First-principles data

| Crystal | System | Method | net spin moment inside the atomic spheres of the TiF at 9.38 fs [Bohr magnetons] | net spin moment inside the atomic spheres of the TiF at 19.57 fs [Bohr magnetons] | net spin moment inside the atomic spheres of the TiF at 30.59 fs [Bohr magnetons] | net spin moment inside the atomic spheres of the TiF at 43.28 fs [Bohr magnetons] | net spin moment inside the atomic spheres of the TiF at 55.18 fs [Bohr magnetons] | net spin moment inside the atomic spheres of the TiF at 70.03 fs [Bohr magnetons] |
|---|---|---|---|---|---|---|---|---|
| initially bare TiN(100), then modified (added F: 8.4 per nm²) | recoil ejection of TiF from the surface, kick along the outward normal to the group TiF as a whole, which has 5 Ti-N bonds to the surface and whose Ti lies 1.77 Å below the highest atom, 0.71 nm² cell at 0 K, one trajectory after a recoil of 10.97 eV | r²SCAN molecular dynamics | 0.00 | 0.78 | 1.13 | 1.60 | 1.74 | 1.72 |